First-principles data

Within rev-vdW-DF2, SiN(C(CH<sub>3</sub>)(NCH<sub>3</sub>))(CH<sub>3</sub>)* on NiSi(010), Ni/Si termination, axis setting b < a < c (remark: this method missed its lab check) is found to have a reaction energy of formation from gaseous CH<sub>4</sub>, NH<sub>3</sub>, SiH<sub>4</sub> and H<sub>2</sub> of 2.14 eV.
Within r2SCAN+rVV10, the removal of one surface atom as AuO(g) on bare Au(111) following oxygen adsorption, 20.6 × 10¹⁴ cm⁻² O added (0.87 nm² slab cell) (remark: not checked against measurements; a rebuilt layer, which a real surface needn't reach; an upper bound) is found to have a minimum removal energy over the sites sampled, any ligands coming from the surface of 5.33 eV.
Within r2SCAN molecular dynamics, the recoil ejection of H from the surface of silicon (100)-(2×1) whose dimers each carry one OH and one hydrogen, with all OH on one side of the row (PKA: H with 1 H–Si bond to the surface, depth from topmost atom: 0.64 Å, E<sub>PKA</sub> = 3.692 eV, direction: outward normal, cell: 1.18 nm², temperature: 0 K, one trajectory) is found to have a H height change z(2.14 fs) − z(0) of 0.53 Å, a H height change z(4.92 fs) − z(0) of 1.05 Å, a H height change z(9.04 fs) − z(0) of 1.56 Å and a H height change z(14.85 fs) − z(0) of 2.06 Å.
Within DD-PBE0 on HSE06 geometries, Ga on Zr's site next to Nb on Zr's site in monoclinic ZrO2 (space group P21/c) (charge -1, spin 1/2, about C1 symmetry, nucleus: Ga with 5 O at 1.93 to 2.09 Å, part of the defect, 3.15 Å from the atom with the most spin) (remark: the sign means little, as η is near 1) is found to have a C<sub>Q</sub>(⁶⁹Ga) of 15.1 MHz.
Within rev-vdW-DF2, Ti(CH3)Cp2 adsorbed on Si/Ti-terminated Ti5Si3(0001) (remark: the program warned about an electronic state; an adsorbate's ring lies on the surface, and has nearly left its metal; some starts fell apart, so it may be short-lived) is found to have an adsorbate net charge from Bader charge analysis of -1.51 e, a ΔΦ upon adsorption (1 adsorbate per 1.44 nm²) of -0.80 eV and an ω<sub>max</sub> of the adsorbate (harmonic) of 3159 cm⁻¹.
A Zn–Li defect pair (Zn<sub>Ga</sub>–Li<sub>i</sub>) in monoclinic Ga<sub>2</sub>O<sub>3</sub> (charge +2, spin 1, on the Ga site with 4 O at a mean 1.84 Å, about Cs symmetry) was studied in DD-PBE0 on HSE06 geometries, where its total spin population on the Ga atoms equals -0.04 electrons, its total spin population on the Li atoms equals 0.01 electrons, its total spin population on the O atoms equals 2.04 electrons and its total spin population on the Zn atoms equals 0.00 electrons.
An N atom (bonded to 2 C and Si, and to Ta of the surface; one of 2 alike) of intact adsorbed SiH(NMe2)3 on clean, distorted cubic TaN(100) surface (0.65 nm⁻² coverage) was studied in PBEsol ΔSCF on r2SCAN+rVV10 geometries (remark: not checked against measurements; the thin slab distorts; the surface is metastable, as it has a lower form; the slab is probably too thin, so it may be 0.4 eV off; the hole is probably overscreened in this small cell), where its E<sub>B</sub>(N 1s) + Φ(adsorbate-free surface) − E<sub>B</sub>(N 1s, N bonded to 2 C and Si in gas-phase SiH(NMe2)3) equals -0.86 eV.
The band of the Ru-C stretch of CH bonded to two C and Ru (mixed with the skeletal bend at C bonded to three C and Ru; skeletal bend at CH bonded to two C and Ru; 5 modes per cell) at the reacting site after the step Ru(EtCp)2 → C14H17Ru* + H* (Ru(EtCp)2 dissociates at a C-H bond of an ethyl's CH3) on Ir(111), with a quarter layer of O in fcc hollows (2×2) (1.0 nm² cell) was studied in r2SCAN+rVV10 (remark: such values missed their lab check in r2SCAN+rVV10; the product may have lower forms), where its harmonic band position averaged over modes with intensities as weights equals 402 cm⁻¹ and its vibrational wavenumber in the harmonic approximation with hydrogen exchanged for deuterium equals 376 cm⁻¹.
SiH<sub>2</sub>Cl<sub>2</sub>* → SiH<sub>2</sub>Cl* + Cl* on O-precovered, Si-terminated tetragonal WSi<sub>2</sub>(112) (12.9 O/nm²) (slab cell with a surface area of 1.24 nm²) was studied in RPBE//rev-vdW-DF2 (remark: the surface itself rearranges; the barrier may be too high, as the path starts above the reactants' lowest state; the layer rearranges into a higher form than its reference, and a lower one may exist; may include a further rebuilding of the surface), where its transition-state energy relative to the separately adsorbed products equals 2.86 eV.
Within HSE06-D3(BJ)//r2SCAN+rVV10, the ligand transfer F* + SnCl4 → Cl* + SnFCl3, which hands Cl to a top Hf atom (originally bonded to 6 F) on HfF4(100) (1.52 nm² cell) (remark: r2SCAN+rVV10 missed its lab check on barriers; a higher saddle may lie on the way) is found to have an E<sub>a</sub> from the adsorbed state of 0.46 eV, a relative energy of the transition state, with the separated reactants as zero of -0.25 eV, a transition-state energy relative to the adsorbed products of 0.06 eV and a maximum energy climb along the path through desorption, from any state to a later one of 1.29 eV.
Within HSE06, a Hf substitutional on Mg (Hf<sub>Mg</sub>) in MgO (N↑ − N↓ equivalent to 0 μB at q = +2 and 1 μB at q = +1) (remark: from an extrapolated curve; such values missed their lab check) is found to have an E<sub>rel</sub> (q = +1, from the q = +2 geometry) of 1.29 eV and a Huang–Rhys S of the final charge state +1 after a vertical transition at the geometry of charge state +2 of 16.
Within r2SCAN+rVV10, a neutral Ga atom on Si's site in H-terminated Si(001)-(2×1) under −3.0% biaxial strain (A<sub>cell</sub> = 2.22 nm²) (remark: its k-points omit Γ, so the gap may be too wide) is found to have a highest occupied level of the slab (with Ga in the third atomic layer (between the dimer rows), relative to vacuum) of -4.92 eV, a lowest unoccupied level of the slab (with Ga in the third atomic layer (between the dimer rows), relative to vacuum) of -4.80 eV, a highest occupied level of the slab (with Ga in the third atomic layer (under a dimer row), relative to vacuum) of -4.97 eV and a lowest unoccupied level of the slab (with Ga in the third atomic layer (under a dimer row), relative to vacuum) of -4.85 eV.
Within RPBE//rev-vdW-DF2, the decomposition of SiH<sub>2</sub>I<sub>2</sub>* to SiH<sub>2</sub>I* + I* over Co/Si-terminated CoSi(100) in the presence of coadsorbed PF<sub>3</sub> (4.3 nm⁻²) (slab cell with a surface area of 1.17 nm²) (remark: not checked against measurements) is found to have a surface reaction energy ΔE, each adsorbate in its own cell of -0.10 eV.
Si-N bond breaking by OH⁻(aq) in SiCN modeled as a Si(OH)<sub>3</sub>-N(CH<sub>3</sub>)SiH<sub>3</sub> cluster (3 extra explicit H2O, [etchant] = 1 M, associative pathway) was studied in ωB97M-V/C-PCM//B3LYP-D4 (remark: this method missed its lab check; the change with temperature is unreliable; ωB97M-V's Si-N barriers are far below those from measured etch rates), where its log10 of the Eyring rate constant per bond (s⁻¹) at 80 °C and 1 M etchant equals 3.7.
Within HSE06 ΔSCF on r2SCAN geometries, an In atom (with a share of the trapped electrons; neighbours O at 2.07, 2.18, 2.23 and 2.50 Å; nearest metal Ga at 2.60 Å; 3.67 Å from the defect) at interstitial H (charge -1; as a hydroxyl; nearest metals Ga at 2.6 Å, In at 2.7 Å, Ga at 2.8 Å, Ga at 2.9 Å and Ga at 3.2 Å) in amorphous In-Ga-O with In:Ga = 1:5 (remark: not checked against measurements; a learned potential made the glass; metals trap two of the electrons, and in HSE06 such forms are almost never as stable as charge +1; includes a lasting rearrangement of the glass; without the cell's charged background, about 0.2 eV higher per unit of positive charge) is found to have an In 3d chemical shift in binding energy, referenced to the average of all In sites in the defect-free film of -0.40 eV.
Within r2SCAN+rVV10, an O atom (in C12H9Co2O6; bonded to C; O-C 1.14 Å; one of 2 alike) of reacted dicobalt hexacarbonyl tert-butylacetylene (split into C12H9Co2O6 (on O and Ru) and H (on Ru)) on Ru(0001)-p(2×2)-O (θ = 1/4, hcp sites) (0.57 nm⁻² coverage) (remark: other products may be lower) is found to have a z coordinate relative to the highest non-hydrogen atom of the slab without adsorbate of 4.0 Å.
Within RPBE//rev-vdW-DF2, the reaction Zr(C2H4)Br3* → ZrBr3* + C2H4* on Al-terminated D023-ZrAl3(110) is found to have an E<sub>a</sub> from the adsorbed reactant of 0.66 eV.
Within rev-vdW-DF2 on r2SCAN+rVV10 geometries, the reaction Al-O + CH3OH → Al-OCH3 + H-O of one molecule with one Al-O bond in amorphous phase of LaAlO<sub>3</sub> (minimum encountered when sampling such bonds) (remark: the same calculation in r2SCAN+rVV10 missed its lab check on reaction energies; a learned potential made the glass; the search is unsure in glasses with a metal; the attacked bond doesn't fully break) is found to have a reaction energy relative to the gas-phase molecule and the pristine glass (negative = exothermic) of -0.32 eV.
Within PBE0-D3(BJ)/SMD//B3LYP-D4, the breaking of the Si-O bond in a cluster model of SiO<sub>2</sub>, Si(OSiH<sub>3</sub>)<sub>2</sub>(OH)-OSiH<sub>3</sub>, by H<sub>3</sub>PO<sub>4</sub> with H<sub>3</sub>O⁺ participation in the aqueous phase (associative route in 1 M pre-associated etchant with 3 extra explicit solvent waters) (remark: this method missed its lab check; the change with temperature is unreliable) is found to have a log10 of the Eyring rate constant per bond (s⁻¹) at 80 °C and 1 M preassociated etchant of -0.5 and a log10 of the Eyring rate constant per bond (s⁻¹) at 160 °C and 1 M preassociated etchant of -0.3.
A Hf atom (bonded to 6 O at 1.95 to 2.50 Å and 1 N at 2.31 Å; bonded to the added O; 2.4 Å into the amorphous HfO2 from the electrode's outer plane) at interstitial O (1.9 Å into the amorphous HfO2 from the electrode's outer plane) in a stack of metal-insulator-metal stack (amorphous HfO<sub>2</sub>, TiN(001) electrodes) was studied in PBEsol ΔSCF on r2SCAN geometries (remark: atoms' shifts narrowly missed their lab check; one small model of the interface; the stack has a lower, rebuilt form; includes a wider rearrangement of the stack; atoms move off their sites; a final state screened by an electron from the metal, up to 1 eV under the poorly screened one; the oxide's binding energies are probably too high), where its Hf 4f core-level shift relative to the free HfF<sub>4</sub> molecule (solid BE from E<sub>F</sub>, molecular BE from E<sub>vac</sub>) equals -8.38 eV.
Within r2SCAN+rVV10, the reaction O(g) → O(surface) on Ge(100)-(2×1) whose dimer atoms each bear one Cl, after 6.3 O per nm² have adsorbed (1.28 nm² slab cell) (remark: this method missed its lab check on metals; a rebuilt layer, which a real surface needn't reach) is found to have a coverage-averaged reaction energy, 0 → this coverage of -5.36 eV.
Within r2SCAN+rVV10, interstitial Pt (Pt<sub>i</sub>) in ordered Mg<sub>0.75</sub>Cd<sub>0.25</sub>Te (space group P-43m, No. 215) (alloy with an ordered atomic arrangement) is found to have a distance between Pt and its nearest neighbor Te in the +1 charge state of 2.55 Å, a distance between Pt and its nearest neighbor Mg in the 0 charge state of 2.71 Å, a distance between Pt and its nearest neighbor Mg in the -1 charge state of 2.59 Å and a distance between Pt and its nearest neighbor Mg in the -2 charge state of 2.74 Å.
Ru(C<sub>2</sub>H<sub>5</sub>)F<sub>4</sub> adsorbed on the Al/Ru-terminated RuAl(110) surface was studied in r2SCAN+rVV10//rev-vdW-DF2 (remark: the same calculation in rev-vdW-DF2 missed its lab check; some starts fell apart, so it may be short-lived; the slab's lower magnetic state isn't used), where its formation energy ΔE<sub>f</sub> with respect to solid ruthenium and gaseous CH<sub>4</sub>, HF and H<sub>2</sub> equals -0.35 eV.
A Gd substitutional on Al (Gd<sub>Al</sub>) in ordered Ga<sub>0.75</sub>Al<sub>0.25</sub>P (space group P-43m, No. 215) (alloy with an ordered atomic arrangement) was studied in DD-RSH-CAM, where its distance between Gd and its nearest neighbor P in the 0 charge state equals 2.65 Å and its Gd displacement from the ideal lattice site, charge state 0 equals 0.04 Å.